Calculated properties

Ti₈In₂C₃N₃ (P3̄m1, trigonal) | r2SCAN (remark: metallic, and in good metals electrons carry most of the heat) | bulk-to-shear modulus ratio 1.37 | speed of longitudinal sound waves 7.96 km/s | transverse speed of sound 4.84 km/s | mean acoustic wave velocity 5.35 km/s | ΘD 692 K | lower limit of lattice thermal conductivity 1.9 W/(m K)
Mn₂CrGe (F4̄3m, cubic) | r2SCAN (remark: metallic, and in good metals electrons carry most of the heat) | bulk-to-shear modulus ratio 3.71 | speed of longitudinal sound waves 4.42 km/s | transverse speed of sound 1.97 km/s | mean acoustic wave velocity 2.22 km/s | ΘD 271 K | lower limit of lattice thermal conductivity 0.78 W/(m K)
Sr6Ir(CN2)2N3 (P21212) | r2SCAN | bulk-to-shear modulus ratio 2.19 | speed of longitudinal sound waves 4.56 km/s | transverse speed of sound 2.43 km/s | mean acoustic wave velocity 2.71 km/s | ΘD 311 K | lower limit of lattice thermal conductivity 0.77 W/(m K)
K₂AgSbS₄ (Pnn2, orthorhombic) | r²SCAN+rVV10 | bulk-to-shear modulus ratio 1.96 | speed of longitudinal sound waves 3.55 km/s | transverse speed of sound 1.95 km/s | mean acoustic wave velocity 2.18 km/s | ΘD 218 K | lower limit of lattice thermal conductivity 0.47 W/(m K)
CdC₂O₄·3H₂O (P1̄, triclinic) | r²SCAN+rVV10 | bulk-to-shear modulus ratio 2.49 | speed of longitudinal sound waves 4.16 km/s | transverse speed of sound 2.13 km/s | mean acoustic wave velocity 2.38 km/s | ΘD 337 K | lower limit of lattice thermal conductivity 1.1 W/(m K)
Sc4AuPSe2 (P2/m) | r2SCAN (remark: metallic, and in good metals electrons carry most of the heat) | bulk-to-shear modulus ratio 2.13 | speed of longitudinal sound waves 4.98 km/s | transverse speed of sound 2.67 km/s | mean acoustic wave velocity 2.99 km/s | ΘD 326 K | lower limit of lattice thermal conductivity 0.77 W/(m K)
ordered Mg₃In₀.₅Ga₀.₅ (P4/mmm, tetragonal) | r2SCAN (remark: metallic, and in good metals electrons carry most of the heat) | bulk-to-shear modulus ratio 1.99 | speed of longitudinal sound waves 4.86 km/s | transverse speed of sound 2.67 km/s | mean acoustic wave velocity 2.97 km/s | ΘD 320 K | lower limit of lattice thermal conductivity 0.74 W/(m K)
KMo3Se3 (P63/m) | r2SCAN (remark: metallic, and in good metals electrons carry most of the heat) | bulk-to-shear modulus ratio 1.73 | speed of longitudinal sound waves 3.31 km/s | transverse speed of sound 1.89 km/s | mean acoustic wave velocity 2.10 km/s | ΘD 219 K | lower limit of lattice thermal conductivity 0.48 W/(m K)